First-principles data

compound  case  functional  remark  transition level above valence band of monoclinic HfO2 (-1/-2) [eV]
V_O with 2 Y on 2 neighbouring Hf sites near the m-HfO2(001)/a-SiO2 interface  0.2 Å inside the m-HfO2 layer, measured from interface 1  TASK  one site in one model; a metastable level in HSE06; the same calculation in HSE06 missed its lab check  3.00